With r2SCAN+U+rVV10, we obtain for Tl2CaFeCl6 (space group P2_1/c, no. 14) a Tl 6s orbital occupancy per atom of 2.0, an occupied Tl 6s band center relative to the valence band maximum of -3.32 eV, a Tl 6p orbital occupancy per atom of 0.7, a Fe 3d orbital occupancy per atom of 6.2, an occupied Fe 3d band center relative to the valence band maximum of -3.53 eV and a Cl 3p orbital occupancy per atom of 5.6. With r2SCAN, we obtain for CuZnF4 (space group C2/c) a cell volume per atom of 11.4 Å3/atom. Calculations on La3Cu2Sn7 (space group Cmmm) with r2SCAN yield a plasma frequency of 3.65 eV, a Fermi velocity v_F (rms) of 5.60 ×10⁵ m/s, a product of electrical resistivity ρ and carrier mean free path λ of 23.1 ×10⁻¹⁶ Ω m², a lowest plasma frequency ω_p of 2.74 eV, a largest principal plasma frequency of 4.11 eV and a resistivity–mean free path product along the best axis of 18.8 ×10⁻¹⁶ Ω m². Calculations on Ba2Sr2Sb2S (space group I4/mmm, no. 139) with r2SCAN+SOC yield a SOC-induced valence-band spin splitting of 0.00 meV, a spin-splitting parameter α of the valence band of 0.00 eV Å, a conduction-band spin splitting Δ_c of 0.00 meV and a conduction band spin splitting parameter α_c of 0.00 eV Å. Calculations on RhPt6Sb (space group P4/mmm, no. 123) with r2SCAN yield a magnetic moment per atom of 0.00 Bohr magnetons per atom. With r2SCAN, we obtain for BaCa5 (space group P4/mmm, no. 123) a Ba 5p orbital occupancy per atom of 6.0 and a centre of gravity of the occupied Ba 5p states with respect to the Fermi energy of -14.50 eV. Calculations on LiGaPaCl6 (space group P-31c, no. 163) with r2SCAN+rVV10 yield a saturation magnetic polarisation J_s of 0.047 T. Calculations on LuYO3 (space group Pnma) with r2SCAN yield a hole effective mass along b of 1.3 m₀, a hole effective mass along [100] of 1.4 m₀ and a m_h* (∥ c) of 2.2 m₀. Calculations on Ti2O3F (space group Pnnm, no. 58) with r2SCAN+U yield a shear modulus G of 112 GPa, an E-modulus of 287 GPa, a Poisson's ratio (μ) of 0.28, a volumetric mass density of 4.26 g cm⁻³, an inverse volume compressibility of 216 GPa and a Ranganathan–Ostoja-Starzewski anisotropy index of 0.86. Experiment gives Ti2O3F (rutile, P42/mnm) a density of 4.26 g/cm³ (X-ray density, X-ray cell). With r2SCAN, we obtain for NaTaSiO5 (space group C2/c, no. 15) an energy above the hull (EAH) of 0.0 meV per atom, a cohesive energy per atom of 6.45 eV per atom, a volumetric mass density of 5.31 g cm⁻³ and a formation energy E_f calculated with spin–orbit coupling (SOC) of -2.961 eV per atom. Calculations on Sc2O3 (space group R-3c) with r2SCAN yield an EFG V_zz (Sc) of 1.92 ×10²¹ V/m², a scandium electric field gradient (EFG) asymmetry parameter of 0.00, a modulus of the scandium nuclear quadrupole coupling e²Qq/h of 10.2 MHz, a highest nuclear quadrupole resonance frequency of scandium of 2.19 MHz, an EFG V_zz (O) of -1.41 ×10²¹ V/m² and an oxygen electric field gradient (EFG) asymmetry parameter of 0.14. Calculations on Rb2AgAuBr6 (space group I4/mmm, no. 139) with r2SCAN+rVV10 yield a minimum gold–bromine bond distance d_min of 2.49 angstrom, a minimum silver–bromine bond distance d_min of 2.53 angstrom and a minimum rubidium–bromine bond distance d_min of 3.77 angstrom.